DFT results

compound  system  method  remark  result
amorphous HfO2 with 6.7 OH per nm²  reaction MoO2Cl2 → MoO2Cl* + Cl* at a full inhibitor layer of butylphosphonic acid (bound by BuPO3H2 + OH* → PC4H10O3* + H2O; 3.3 per nm²), less one molecule per cell,, 1.19 nm² cell, gas at 10 Pa  transition-state theory on rev-vdW-DF2//r2SCAN+rVV10  not checked against measurements; one patch of a glass that a learned potential made; with estimated vibrations  log10 of the rate constant from the adsorbed state in s⁻¹ at 400 °C 10.5
a-Si$_{3}$N$_{4}$ with an areal density of 4.3 per nm² for NH$_{2}$ and 4.3 per nm² for NH  reaction N-[C2H6ClSi]* + MoO2Cl2 → N-MoOCl2(O[C2H6ClSi])* at a full inhibitor layer of dichlorodimethylsilane (bound by SiMe2Cl2 + H* → SiC2H6Cl* + HCl; 2.6 per nm²), less one molecule per cell,, supercell area 1.16 nm², p$_{gas}$ = 10 Pa  transition-state theory on optB88-vdW//r2SCAN+rVV10  not checked against measurements; its edge-sharing tetrahedra may be unusually reactive; one patch of a glass that a learned potential made; the slab has a lower form; with estimated vibrations  log10 of the rate constant from the adsorbed state in s⁻¹ at 400 °C -6.3
Ru(0001) (clean surface)  reaction [C6H15O3Si]* + Ru(dmbd)(CO)3 → [C6H15O3Si]Ru(dmbd)(CO)2* + CO (Ru(dmbd)(CO)3 = tricarbonyl(2,3-dimethylbutadiene)ruthenium) at a full inhibitor layer of trimethoxy(propyl)silane (bound by Si(nPr)(OMe)3 → SiC6H15O3* + ½ H2; 1.9 per nm²), supercell area 1.57 nm², p$_{gas}$ = 10 Pa  transition-state theory on rev-vdW-DF2//r2SCAN+rVV10  not checked against measurements; with estimated vibrations  log10 of the rate constant from the adsorbed state in s⁻¹ at 250 °C -4.4
W(110) (clean surface)  reaction Hf(OiPr)4 → Hf(OiPr)3* + OiPr* (Hf(OiPr)4 = tetraisopropoxohafnium), supercell area 1.48 nm², p$_{gas}$ = 10 Pa  transition-state theory on optB88-vdW//r2SCAN+rVV10  r2SCAN+rVV10 missed its lab check on sticking probabilities; a lower path may exist  log10 of the rate constant from the adsorbed state in s⁻¹ at 250 °C 8.5
amorphous Al$_{2}$O$_{3}$ with 7.2×10¹⁴ OH/cm²  reaction O-H* + Mo(MeCp)(CO)2(NO) → O-Mo(CO)2(NO)* + MeCpH (Mo(MeCp)(CO)2(NO) = dicarbonyl(methylcyclopentadienyl)(nitrosyl)molybdenum) at a full inhibitor layer of aniline (bound by aniline + OH* → C6H6N* + H2O; 4.5 per nm²), less one molecule per cell,, supercell area 1.11 nm², p$_{gas}$ = 10 Pa  transition-state theory on rev-vdW-DF2//r2SCAN+rVV10  not checked against measurements; from a constrained structure, not a true saddle; one patch of a glass that a learned potential made; the slab has a lower form; with estimated vibrations  log10 of the rate constant from the adsorbed state in s⁻¹ at 250 °C -35.5
amorphous SiO2 with 4.1 OH per nm²  reaction O-H* + HfCp2Me2 → O-Hf(C5H5)2Me* + CH4 (HfCp2Me2 = bis(cyclopentadienyl)dimethylhafnium) at a full inhibitor layer of butylphosphonic acid (bound by BuPO3H2 + OH* → PC4H10O3* + H2O; 3.4 per nm²), less one molecule per cell,, 1.45 nm² cell, gas at 10 Pa  transition-state theory on ωB97M-V//r2SCAN+rVV10  not checked against measurements; a higher saddle may lie on the way; one patch of a glass that a learned potential made; the slab has a lower form; with estimated vibrations  log10 of the rate constant from the adsorbed state in s⁻¹ at 250 °C 2.2
amorphous TiO$_{2}$ with 4.1×10¹⁴ OH/cm²  reaction O-H* + Ru(tmm)(CO)3 → O-Ru(CO)3(tmm·H)* (Ru(tmm)(CO)3 = tricarbonyl(trimethylenemethane)ruthenium) at a full inhibitor layer of butylphosphonic acid (bound by BuPO3H2 + OH* → PC4H10O3* + H2O; 3.4 per nm²), less one molecule per cell,, supercell area 1.46 nm², p$_{gas}$ = 10 Pa  transition-state theory on HSE06-D3(BJ)//r2SCAN+rVV10  not checked against measurements; a higher saddle may lie on the way; a lower path may exist; from a constrained structure, not a true saddle; one patch of a glass that a learned potential made; the reference layer relaxed to a lower form; with estimated vibrations  log10 of the rate constant from the adsorbed state in s⁻¹ at 250 °C -16.1
model native oxide of Cu: Cu$_{2}$O(100), bridging OH coverage 5.6 per nm²  reaction C4H12NSi* + H2O → C4H13NOSi + H* at a full inhibitor layer of bis(dimethylamino)dimethylsilane (bound by SiMe2(NMe2)2 + H* → SiC4H12N* + C2H7N; 1.4 per nm²), supercell area 1.43 nm², p$_{gas}$ = 10 Pa  transition-state theory on optB88-vdW//r2SCAN+rVV10  r2SCAN+rVV10 missed its lab check on layers' densities and losses; with estimated vibrations  log10 of the rate constant from the adsorbed state in s⁻¹ at 250 °C -4.2